The reaction O-Si(OEt)3* → O-Si(OH)(OEt)2* + CH2=CH2 (alkene elimination; following O-H* + Si(OEt)4 → O-Si(OEt)3* + EtOH; the grafted Si is bonded to one O of the surface) on α-cristobalite SiO2(101) with 4.9 single silanols per nm² (1.63 nm² cell) was studied in r2SCAN+rVV10 (remark: not checked against measurements), where its energy barrier equals 2.09 eV and its reverse activation energy from the adsorbed products equals 1.40 eV.